Calculated properties

At the GGA-PBE level, TiNi$_2$Be intermetallic in Fm$\bar{3}$m shows a formation energy of -0.4 eV per atom.

At the phonons alone in PBEsol, at 300 K level, BaGe2 in P-3m1 shows an electron λ$_{mfp}$(300 K) of 15.9 nm.